crystal  case  theory  remark  result
complex of one oxygen vacancy and 2 hydrogen atoms near the interface of amorphous Al2O3 on single-layer MoS2  at a depth of 1.5 Å in amorphous Al2O3 from interface 1  HSE06+D3(BJ)  one site in one model; the passivant doesn't stay bonded at the defect  total spin magnetisation in charge state +4 0.00 μ_B
one F atom on free-standing monolayer 1H-WSe2 with one Se vacancy in the upper face  at the transition state for passing through  RPBE-D3(0) on r2SCAN+rVV10 geometries  bonds of the sheet break open  magnetic moment from the integrated net spin density 1 μ_B
interstitial H near the Si3N4/Si(111) interface  d = 0.8 Å from interface 2 into a-Si3N4, bonding: 1 N (q = +1), 1 Si (q = -1)  DFT-HSE06  one site in one model  total spin magnetisation in charge state +1 0.00 μ_B; shortest bond length of the H atom, to N, charge state +1 1.028 angstrom; intrinsic atomic orbital (IAO) partial charge of H in charge state +1 0.33 e
a Si vacancy near the interface of SiO2 on 4H-SiC(1-100)  2.8 Å into the 4H-SiC from interface 1, at a site bonded to 4 C  DFT-HSE06  one site in one model; the defect moves or rebonds away from this site  total spin magnetisation in charge state +2 0.00 μ_B; shortest C-C distance across the vacancy in charge state +2 1.51 angstrom
interstitial-type N defect near the boundary of a SiO2 layer on Si3N4  z = 1.7 Å into a-SiO2 (z = 0 at interface 1), nearest bonded atoms 3 Si at q = +1 and 2 Si at q = -3  DFT-HSE06  one site in one model; the defect moves or rebonds away from this site  total spin magnetisation in charge state +1 0.00 μ_B; shortest bond length of the N atom, to Si, charge state +1 1.655 angstrom; intrinsic atomic orbital (IAO) partial charge of N in charge state +1 -1.14 e
interstitial N near the interface of HfO2/SiO2 on Si(001) (model 2)  0.3 Å into the amorphous SiO2 from interface 3, the second interface of SiO2 with HfO2, bonded to 1 Hf + 1 O + 1 Si at charge 0, bonded to 1 O + 2 Si at charge -1  DFT-HSE06  one site in one model  total spin magnetisation in charge state 0 1 μ_B; shortest bond length of the N atom, to O, charge state 0 1.329 angstrom; intrinsic atomic orbital (IAO) partial charge of N in charge state 0 -0.36 e; highest Hirshfeld atomic spin density, on N, q = 0 0.56 μ_B
an O vacancy with 2 Al in place of 2 Hf beside it near the interface of amorphous HfO2 on amorphous InGaZnO4  5.7 Å into the amorphous HfO2 from interface 1  DFT-HSE06  one site in one model; the defect moves or rebonds away from this site  total spin magnetisation in charge state +3 1 μ_B; highest Hirshfeld atomic spin density, on O, q = +3 0.57 μ_B
one Ne guest atom on suspended monolayer graphene with a V_2 vacancy in which the 4 rim carbons are replaced by N  noncovalently adsorbed  r2SCAN+rVV10  -  magnetic moment from the integrated net spin density 0.00 μ_B
V_O defect in the interface region of a-Y2O3 on a-SiO2  5.6 Å from interface 1 in a-SiO2, coordinated by 2 Si  DFT-HSE06  one site in one model  total spin magnetisation in charge state +2 0.00 μ_B; shortest Si-Si distance across the vacancy in charge state +2 3.20 angstrom
Si at the Hf site near the interface of orthorhombic Hf0.5Zr0.5O2(100) on a-SiO2  0.1 Å from interface 1 in a-SiO2, coordinated by 6 O  DFT-HSE06  one site in one model  total spin magnetisation in charge state 0 0.00 μ_B; shortest bond length of the Si atom, to O, charge state 0 1.610 angstrom; intrinsic atomic orbital (IAO) partial charge of Si in charge state 0 1.78 e
defect complex V_O + 2 H near the heterointerface of an amorphous La2O3 film on amorphous SiO2  at a depth of 1.6 Å in amorphous SiO2 from interface 1  DFT-HSE06  one site in one model; the passivant doesn't stay bonded at the defect; its depth differs with its charge  total spin magnetisation in charge state +2 0.00 μ_B
Sn_In point defect close to the interface of amorphous HfO2 on amorphous In3GaZn2O8  2.4 Å from interface 2 in a-In3GaZn2O8, coordinated by 6 O  DFT-HSE06  one site in one model  total spin magnetisation in charge state +1 0.00 μ_B; shortest bond length of the Sn atom, to O, charge state +1 2.003 angstrom; intrinsic atomic orbital (IAO) partial charge of Sn in charge state +1 1.71 e
an Al vacancy near the interface of Si3N4 on the polar faces of Al0.25Ga0.75N  5.8 Å into the Al0.25Ga0.75N from interface 1, the metal face, (0001), of Al0.25Ga0.75N against Si3N4, at a site bonded to 4 N  DFT-HSE06  one site in one model; the defect moves or rebonds away from this site  total spin magnetisation in charge state +2 1 μ_B; shortest N-N distance across the vacancy in charge state +2 1.42 angstrom; highest Hirshfeld atomic spin density, on N, q = +2 0.43 μ_B
an O vacancy near the interface of Al2O3 on Ga-terminated GaAs(001)  4.7 Å into the amorphous Al2O3 from interface 2, the lower cation-terminated (001) face of GaAs against Al2O3, at a site bonded to 4 Al  DFT-HSE06  one site in one model  total spin magnetisation in charge state +2 0.00 μ_B; shortest Al-Al distance across the vacancy in charge state +2 3.23 angstrom
interstitial H near the interfaces of the Hf0.5Zr0.5O2/SiO2 stack on Si(001)  2.1 Å into a-SiO2 from interface 2 (first SiO2-Hf0.5Zr0.5O2 interface), bonded to 1 O for q = +1, to 1 Hf for q = -1  DFT-HSE06  one site in one model  total spin magnetisation in charge state +1 0.00 μ_B; shortest bond length of the H atom, to O, charge state +1 0.981 angstrom; intrinsic atomic orbital (IAO) partial charge of H in charge state +1 0.39 e
O vacancy with 2 La in place of 2 Hf beside it near the interface of orthorhombic HfO2(100) on amorphous SiO2  0.7 Å beyond interface 1, inside orthorhombic HfO2  DFT-HSE06  one site in one model  total spin magnetisation in charge state 0 0.00 μ_B
one S atom on free-standing monolayer h-BN with a four-vacancy pore of one removed N and its three neighbours, its 6 rim atoms exchanged for O  at the point of landing  HSE06-D3(BJ) on r2SCAN+rVV10 geometries  -  magnetic moment from the integrated net spin density 2 μ_B; calculated occupied–unoccupied gap at the Brillouin-zone centre (68-atom periodic sheet) 2.28 eV
Si vacancy near the SiO2/Si(111) interface  3.8 Å into Si from interface 2, 4-fold Si-coordinated site  DFT-HSE06  one site in one model  total spin magnetisation in charge state -1 1 μ_B; shortest Si-Si distance across the vacancy in charge state -1 2.59 angstrom; highest Hirshfeld atomic spin density, on Si, q = -1 0.29 μ_B
carbon on oxygen's site with extra hydrogen near the interface of amorphous SiO2 on amorphous InGaZnO4, model 2  at a depth of 6.6 Å in amorphous InGaZnO4 from interface 1  DFT-HSE06  one site in one model; the passivant doesn't stay bonded at the defect; its depth differs with its charge  total spin magnetisation in charge state +7 0.00 μ_B
Ge vacancy near the HfO2/Ge(001) interface  at a depth of 4.7 Å in the Ge from interface 1, between its upper (001) surface and HfO2, site bound to 4 Ge  DFT-HSE06  one site in one model  total spin magnetisation in charge state +1 1 μ_B; shortest Ge-Ge distance across the vacancy in charge state +1 3.44 angstrom; highest Hirshfeld atomic spin density, on Ge, q = +1 0.42 μ_B
a Ga vacancy near the interface of pseudomorphic Al0.5Ga0.5N on GaN(0001)  4.2 Å into the GaN from interface 2, the N face, (000-1), of GaN against Al0.5Ga0.5N, at a site bonded to 4 N  DFT-HSE06  one site in one model; the defect moves or rebonds away from this site  total spin magnetisation in charge state +3 0.00 μ_B; shortest N-N distance across the vacancy in charge state +3 1.53 angstrom
Si dangling bond (backed by three Si) with added O near the interface of SiO2 on Si0.75Ge0.25(001) strained to Si  0.8 angstroms inside the Si0.75Ge0.25 from interface 2  DFT-HSE06  one site in one model; the passivant also bonds to other atoms  total spin magnetisation in charge state -1 0.00 μ_B; shortest bond length of the O atom, to Si, charge state -1 1.599 angstrom; intrinsic atomic orbital (IAO) partial charge of O in charge state -1 -0.90 e
one Cl atom on free-standing graphene with a divacancy whose 4 rim atoms are replaced by N and O in turn  at the point of landing  RPBE-D3(0) on r2SCAN+rVV10 geometries  -  magnetic moment from the integrated net spin density 0.80 μ_B
V_N + 2H defect close to the Al2O3/GaN(0001) interface  4.1 Å deep in GaN, interface 1, Ga-face (0001) GaN/Al2O3  DFT-HSE06  one site in one model  total spin magnetisation in charge state +1 0.00 μ_B